Calculated properties

Cu₅ScY₄ (P4/mmm) | r²SCAN (remark: metallic, and in good metals electrons carry most of the heat) | ratio of bulk modulus to shear modulus 2.02 | longitudinal wave speed c_L 4.66 km/s | transverse sound velocity 2.54 km/s | v_m 2.84 km/s | Debye temperature 311 K | minimum phonon thermal conductivity 0.74 W/(m K)